Simulation summary

tantalum ditelluride in No. 160 | r²SCAN+rVV10 | magnetization M: 0.0 μB/atom